DFT results

Task: estimate the hybrid DFT (HSE06) result for a N substitutional on S paired with a Re substitutional on Mo in 2H-MoS2 (remark: the donor level of Re_Mo is probably too deep).
Answer: pair binding energy ((N_S-Re_Mo)^{0} formed from N_S^{-1} + Re_Mo^{+1}, positive means attraction) 0.53 eV

Q: What does DD-RSH-CAM give for Ga vacancy in Nb2Ir2GaSb in I-42d?
A: The (+2/+1) level relative to the valence band maximum is 0.20 eV and the (+2/+1) level's depth below the conduction band minimum is 0.49 eV.

Q: What does DFT (r2SCAN) give for the Rb2Cu2TiS4(1 0 1) surface in P42/mcm (S-terminated, with S beneath, from the bulk band edges)?
A: The ionization energy is 4.7 eV.

Q: What does hybrid DFT (HSE06) give for CoSb2O3Cl2 in P-1?
A: The computed energy band gap of an isolated layer is 3.92 eV.

Task: estimate the r²SCAN+rVV10 with HSE06 band edges result for a Se substitutional on Br in BaThBr6 in Pmma (site 4i at 0.07 0 0.86).
Answer: (+3/+1) level relative to the valence band maximum 0.35 eV, (+3/+1) level's depth below the conduction band minimum 3.65 eV, (+1/0) level relative to the valence band maximum 1.24 eV, (+1/0) level's depth below the conduction band minimum 2.75 eV, (0/-1) level relative to the valence band maximum 1.65 eV and (0/-1) level's depth below the conduction band minimum 2.34 eV

Task: estimate the r²SCAN with HSE06 band edges result for a Si substitutional on As in RhSbAs in P21/c (in the growth that favours it most).
Answer: E_form at the VBM (q = 0) 1.00 eV and E_form at the VBM (q = -1) 1.01 eV

Task: estimate the RPA+ on r²SCAN's orbitals result for F migration by the interstitial mechanism in Al2O3 (θ-phase, charge -1) (remark: this method missed its lab check).
Answer: migration barrier along [0 1 0] 0.68 eV

Q: What does r²SCAN+rVV10 with HSE06 band edges give for Cl on O's site in antiperovskite Sr3SnO in Pm-3m (in the growth that favours it most)?
A: The E_form at the VBM (q = +1) is 1.09 eV and the E_form at the VBM (q = 0) is 1.25 eV.

Task: estimate the hybrid DFT (HSE06) result for a Ge substitutional on Zr paired with a Mg substitutional on Zr in m-ZrO2 (remark: the host may rearrange around Ge_Zr–Mg_Zr(0)).
Answer: total magnetization for charge state q = 0 0 Bohr magnetons

Task: estimate the DFT (r2SCAN) result for B and Ru on each other's sites in Ho2RuB6 in Pbam (charge: 0).
Answer: energy required to interchange two atoms on nearby lattice sites 4.48 eV

Task: estimate the DFT (r2SCAN) result for the Y6AuS5(1 0 -1) surface in C2/m (Y6AuS5-terminated, with Y6AuS5 beneath).
Answer: surface energy γ 0.8 J/m2

Q: What does hybrid DFT (HSE06) give for Ca on Hf's site next to W on Hf's site in monoclinic HfO2 in P21/c (remark: the host may rearrange around Ca_Hf–W_Hf(+3); the host may rearrange around Ca_Hf–W_Hf(+2))?
A: The (+3/+2) level relative to the valence band maximum is 0.22 eV and the (+3/+2) level's depth below the conduction band minimum is 5.47 eV.